First-principles data

Formula  Symmetry  Theory  Result
lithium alanate  No. 62  r2SCAN  net moment 0.00 μB/atom
LaAu3Zn5  Pnma  r2SCAN  density 11.04 g/cm³; energy above competing phases 6 meV/atom; cohesive energy 2.86 eV/atom; states at Fermi level 0.24 per eV per atom